First-principles data

Task: estimate the transition-state theory on optB88-vdW//r2SCAN+rVV10 result for tricarbonyl(trimethylenemethane)ruthenium adsorbed on a full inhibitor layer of bis(dimethylamino)dimethylsilane (bound by SiMe2(NMe2)2 → SiC4H12N* + C2H6N*; 1.1 per nm²) on TiN(100) (clean surface) (10 Pa gas pressure, 1.78 nm² cell) (remark: not checked against measurements; its electronic state is in doubt; with estimated vibrations).
Answer: log10 of the equilibrium fractional coverage by the intact molecule at 250 °C, ignoring reactions -5.3

Q: What does transition-state theory on ωB97M-V//r2SCAN+rVV10 give for MoO2Cl2 adsorbed on a full inhibitor layer of ethanol (bound by EtOH + OH* → C2H5O* + H2O; 3.4 per nm²) on non-crystalline SiO2 with 4.1 surface OH groups per square nanometer (10 Pa gas pressure, 1.45 nm² cell) (remark: not checked against measurements; one patch of a glass that a learned potential made; the slab has a lower form; with estimated vibrations)?
A: The log10 of the equilibrium fractional coverage by the intact molecule at 400 °C, ignoring reactions is -8.7.

Task: estimate the transition-state theory on rev-vdW-DF2//r2SCAN+rVV10 result for methoxo(methyl)bis(methylcyclopentadienyl)hafnium adsorbed on a full inhibitor layer of acetic acid (bound by AcOH → C2H3O2* + ½ H2; 7.4 per nm²) on clean W(110) (10 Pa gas pressure, 1.48 nm² cell) (remark: not checked against measurements; its electronic state is in doubt; with estimated vibrations).
Answer: log10 of the equilibrium fractional coverage by the intact molecule at 250 °C, ignoring reactions -10.6

Q: What does transition-state theory on rev-vdW-DF2//r2SCAN+rVV10 give for MoO2Cl2 adsorbed on a full inhibitor layer of hexanethiol (bound by HexSH + OH* → C6H13S* + H2O; 4.5 per nm²), less one molecule per cell, on non-crystalline Al2O3 with 7.2 surface OH groups per square nanometer (10 Pa gas pressure, 1.11 nm² cell) (remark: not checked against measurements; one patch of a glass that a learned potential made; the slab has a lower form; with estimated vibrations)?
A: The log10 of the equilibrium fractional coverage by the intact molecule at 400 °C, ignoring reactions is -10.4.

Task: estimate the transition-state theory on ωB97M-V//r2SCAN+rVV10 result for tricarbonyl(trimethylenemethane)ruthenium adsorbed on a full inhibitor layer of acetic acid (bound by AcOH + OH* → C2H3O2* + H2O; 3.9 per nm²), less one molecule per cell, on amorphous Ta2O5 with 4.7 OH per nm² (1.27 nm² cell, gas at 10 Pa) (remark: not checked against measurements; one patch of a glass that a learned potential made; the slab has a lower form; with estimated vibrations).
Answer: log10 of the equilibrium fractional coverage by the intact molecule at 250 °C, ignoring reactions -2.8

Q: What does transition-state theory on r2SCAN+rVV10 give for tetrakis(ethylmethylamido)hafnium adsorbed on a full inhibitor layer of trimethoxy(propyl)silane (bound by Si(nPr)(OMe)3 → SiC6H15O3* + ½ H2; 1.9 per nm²), less one molecule per cell, on clean Ru(0001) (10 Pa gas pressure, 1.57 nm² cell) (remark: not checked against measurements; the inhibitors move aside, over an unknown barrier; with estimated vibrations)?
A: The log10 of the equilibrium fractional coverage by the intact molecule at 250 °C, ignoring reactions is 0.0.

Task: estimate the transition-state theory on ωB97M-V//r2SCAN+rVV10 result for tricarbonyl(trimethylenemethane)ruthenium adsorbed on a full inhibitor layer of aniline (bound by aniline + OH* → C6H6N* + H2O; 4.2 per nm²), less one molecule per cell, on non-crystalline HfO2 with 6.7 surface OH groups per square nanometer (10 Pa gas pressure, 1.19 nm² cell) (remark: not checked against measurements; one patch of a glass that a learned potential made; with estimated vibrations).
Answer: log10 of the equilibrium fractional coverage by the intact molecule at 250 °C, ignoring reactions -7.8

Q: What does transition-state theory on rev-vdW-DF2//r2SCAN+rVV10 give for bis(ethylcyclopentadienyl)ruthenium adsorbed on a full inhibitor layer of butanethiol (bound by BuSH → C4H9S* + ½ H2; 6.1 per nm²), less one molecule per cell, on clean Co(0001) (10 Pa gas pressure, 1.47 nm² cell) (remark: not checked against measurements; with estimated vibrations)?
A: The log10 of the equilibrium fractional coverage by the intact molecule at 250 °C, ignoring reactions is -10.4.